We ran r2SCAN+U on CrVO3 (P1) and found that its bulk modulus is 228 GPa.